Q: What does DFT-PBEsol give for ordered Hg0.5Zn0.25Cd0.25Te (I-42m)?
A: The bulk modulus B0 is 43 GPa.

Task: estimate the PBE0 result for the point defect W_Ta (site 1 of 2) in YLuTa2O8 (C2) (1 in 4).
Answer: calculated widest DOS gap near the Fermi level EF 2.904 eV, calculated ε(lowest unoccupied) − ε(highest occupied) 2.567 eV, net spin magnetization integrated over the cell 1 μ_B and largest local magnetic moment (spin contribution) 0.764 μ_B

Q: What does DFT-PBE give for CaCoAuAl9 (P-6m2)?
A: The average DOS within approximately ±0.4 eV of the Fermi level is 0.337 states/eV per atom.

Q: What does DFT-PBEsol give for the point defect Ga_Si (site 4 of 9) in ordered Ge0.5Si4.5C2 (Cm) (1 in 18) (remark: doubtful: it relaxed to a cell whose proportions differ from the given one's by over 8%)?
A: The substitution energy E_sub is 0.16 eV.

Task: estimate the HSE06@PBE result for the (110) surface plane of NaSi2N3 (Cmc21) (4.8 Å film).
Answer: calculated Eg^dir 4.238 eV

Task: estimate the DFT-PBEsol result for the (010) surface plane of ordered Sn0.125Si0.875 (Cmm2) (4.8 Å film, hydrogen-capped).
Answer: calculated bandgap energy 0.65 eV

Q: What does DFT-PBE give for ordered AlSb0.25As0.75 (P-43m) (remark: doubtful)?
A: The ε∞ (isotropic average) is 10.56.

Q: What does MACE-MPA-0 (machine-learned potential) give for the point defect C_N (site 3 of 3) in ordered Hf0.8Zr0.2N (C2/m) (1 in 15)?
A: The substitution energy E_sub is 1.05 eV.

Task: estimate the rev-vdW-DF2 result for As substituting for Se in HfReS2Se2 (P-6m2) (under +2.4% of biaxial strain in the (0001) plane (on the ordered crystal's own axes), 1 in 8).
Answer: unit-cell parameter a 3.525 Å, c lattice constant 12.16 Å, average distance from the impurity site to the 3 nearest atoms 2.664 Å and ΔV/V (per-atom volumes) -0.852 %

Q: What does DFT-PBE give for the (100) surface plane of In2AlNSb2 (I-4m2) (6.2 Å film)?
A: The WF is 4.41 eV.

Q: What does r2SCAN+SOC give for the (010) surface plane of TaWMo2 (Cmm2) (9.1 Å film)?
A: The calculated bandgap energy is 0.00 eV.

Q: What does DFT-PBEsol give for Cd6SeS2Te3 (P31m)?
A: The enthalpy of formation is -0.46 eV per atom.